[HSE06 + SOC] monoclinic ZnGa2Se2S2 [No. 5], electron carriers: Seebeck coefficient at 600 K (doping 1e+18 per cm³) = -384 μV/K, Seebeck coefficient at 600 K (doping 1e+19 per cm³) = -197 μV/K, Seebeck coefficient at 600 K (doping 1e+20 per cm³) = -71 μV/K
[HSE06 + SOC] rhombohedral calcium tin fluoride (CaSnF6) [No. 148], holes (remark: The holes are so heavy that they may hop rather than move in bands, which the calculation assumes): Seebeck coefficient at 600 K (doping 1e+18 per cm³) = 931 μV/K, Seebeck coefficient at 600 K (doping 1e+19 per cm³) = 732 μV/K, Seebeck coefficient at 600 K (doping 1e+20 per cm³) = 534 μV/K, Seebeck coefficient at 600 K (doping 1e+21 per cm³) = 336 μV/K
[r2SCAN + SOC] orthorhombic BaUSi2O8 [No. 63], electron carriers (remark: The electrons are so heavy that they may hop rather than move in bands, which the calculation assumes): Seebeck coefficient at 600 K (doping 1e+18 per cm³) = -832 μV/K, Seebeck coefficient at 600 K (doping 1e+19 per cm³) = -634 μV/K, Seebeck coefficient at 600 K (doping 1e+20 per cm³) = -436 μV/K, Seebeck coefficient at 600 K (doping 1e+21 per cm³) = -236 μV/K
[HSE06 + SOC] Nb2FePtSn2 [I-42d], holes: Seebeck coefficient at 600 K (doping 1e+18 per cm³) = 732 μV/K, Seebeck coefficient at 600 K (doping 1e+19 per cm³) = 534 μV/K, Seebeck coefficient at 600 K (doping 1e+20 per cm³) = 336 μV/K, Seebeck coefficient at 600 K (doping 1e+21 per cm³) = 151 μV/K
[r2SCAN + SOC] monoclinic zinc succinate (ZnH4C4O4) [No. 15], electron carriers: Seebeck coefficient at 600 K (doping 1e+18 per cm³) = -798 μV/K, Seebeck coefficient at 600 K (doping 1e+19 per cm³) = -600 μV/K, Seebeck coefficient at 600 K (doping 1e+20 per cm³) = -401 μV/K, Seebeck coefficient at 600 K (doping 1e+21 per cm³) = -205 μV/K
[r2SCAN + SOC] Sr2BiScO6 [P21/c], electrons: Seebeck coefficient at 600 K (doping 1e+18 per cm³) = -620 μV/K, Seebeck coefficient at 600 K (doping 1e+19 per cm³) = -423 μV/K, Seebeck coefficient at 600 K (doping 1e+20 per cm³) = -235 μV/K, Seebeck coefficient at 600 K (doping 1e+21 per cm³) = -89 μV/K
[HSE06 + SOC] trigonal Mo3Se4S2 [No. 156], electron carriers: Seebeck coefficient at 600 K (doping 1e+18 per cm³) = -538 μV/K, Seebeck coefficient at 600 K (doping 1e+19 per cm³) = -340 μV/K, Seebeck coefficient at 600 K (doping 1e+20 per cm³) = -144 μV/K, Seebeck coefficient at 600 K (doping 1e+21 per cm³) = -22 μV/K
[HSE06 + SOC] Mg5Se4S [Immm], holes: Seebeck coefficient at 600 K (doping 1e+18 per cm³) = 606 μV/K, Seebeck coefficient at 600 K (doping 1e+19 per cm³) = 408 μV/K, Seebeck coefficient at 600 K (doping 1e+20 per cm³) = 219 μV/K, Seebeck coefficient at 600 K (doping 1e+21 per cm³) = 98 μV/K
[r2SCAN + SOC] trigonal Li-Tb-Bi compound Li3TbBi2 [No. 164], electron carriers (remark: The undoped crystal's own electrons and holes change the coefficient by 10 μV/K or more up to 10²¹ per cm³ at 300 K, up to 10²¹ at 600 K and up to 10²¹ at 900 K, and the second set's often at heavier doping and lower temperature too. Those values hang on the overlap, and on giving electrons and holes the same relaxation time. r2SCAN can close a real gap. In the DFT code and without spin-orbit coupling, HSE06 gives these bands a gap of 0.02 eV): Seebeck coefficient at 600 K (doping 1e+18 per cm³) = -24 μV/K, Seebeck coefficient at 600 K (doping 1e+19 per cm³) = -26 μV/K, Seebeck coefficient at 600 K (doping 1e+20 per cm³) = -37 μV/K, Seebeck coefficient at 600 K (doping 1e+21 per cm³) = -67 μV/K
[r2SCAN + SOC] CdC2H3PO3·H2O [Pmn21], holes: Seebeck coefficient at 600 K (doping 1e+18 per cm³) = 724 μV/K, Seebeck coefficient at 600 K (doping 1e+19 per cm³) = 526 μV/K, Seebeck coefficient at 600 K (doping 1e+20 per cm³) = 330 μV/K, Seebeck coefficient at 600 K (doping 1e+21 per cm³) = 153 μV/K
[HSE06 + SOC] orthorhombic calcium yttrium copper sulfide (CaYCuS3) [No. 63], electron carriers: Seebeck coefficient at 600 K (doping 1e+18 per cm³) = -547 μV/K, Seebeck coefficient at 600 K (doping 1e+19 per cm³) = -350 μV/K, Seebeck coefficient at 600 K (doping 1e+20 per cm³) = -165 μV/K, Seebeck coefficient at 600 K (doping 1e+21 per cm³) = -47 μV/K
[HSE06 + SOC] hexagonal lutetium copper oxide (LuCuO2) [No. 194], holes: Seebeck coefficient at 600 K (doping 1e+18 per cm³) = 837 μV/K, Seebeck coefficient at 600 K (doping 1e+19 per cm³) = 639 μV/K, Seebeck coefficient at 600 K (doping 1e+20 per cm³) = 440 μV/K, Seebeck coefficient at 600 K (doping 1e+21 per cm³) = 242 μV/K
[r2SCAN + SOC] orthorhombic zinc diphosphide (ZnP2) [No. 33], electron carriers: Seebeck coefficient at 600 K (doping 1e+18 per cm³) = -622 μV/K, Seebeck coefficient at 600 K (doping 1e+19 per cm³) = -425 μV/K, Seebeck coefficient at 600 K (doping 1e+20 per cm³) = -235 μV/K, Seebeck coefficient at 600 K (doping 1e+21 per cm³) = -81 μV/K
[HSE06 + SOC] ThP2O7 [Pa-3], holes (remark: The holes are so heavy that they may hop rather than move in bands, which the calculation assumes): Seebeck coefficient at 600 K (doping 1e+18 per cm³) = 823 μV/K, Seebeck coefficient at 600 K (doping 1e+19 per cm³) = 625 μV/K, Seebeck coefficient at 600 K (doping 1e+20 per cm³) = 426 μV/K, Seebeck coefficient at 600 K (doping 1e+21 per cm³) = 226 μV/K
[r2SCAN + SOC] NaBe4SbO7 [P63mc], electrons: Seebeck coefficient at 600 K (doping 1e+18 per cm³) = -575 μV/K, Seebeck coefficient at 600 K (doping 1e+19 per cm³) = -380 μV/K, Seebeck coefficient at 600 K (doping 1e+20 per cm³) = -202 μV/K, Seebeck coefficient at 600 K (doping 1e+21 per cm³) = -66 μV/K
[r2SCAN + SOC] tetragonal La-Mg-Sn compound LaMgSn2 [No. 121], holes (remark: The undoped crystal's own electrons and holes change the coefficient by 10 μV/K or more up to 10²¹ per cm³ at 300 K, up to 10²¹ at 600 K and up to 10²¹ at 900 K, and the second set's often at heavier doping and lower temperature too. Those values hang on the overlap, and on giving electrons and holes the same relaxation time. r2SCAN can close a real gap. HSE06 gives these bands no gap): Seebeck coefficient at 600 K (doping 1e+18 per cm³) = 9 μV/K, Seebeck coefficient at 600 K (doping 1e+19 per cm³) = 9 μV/K, Seebeck coefficient at 600 K (doping 1e+20 per cm³) = 11 μV/K, Seebeck coefficient at 600 K (doping 1e+21 per cm³) = 25 μV/K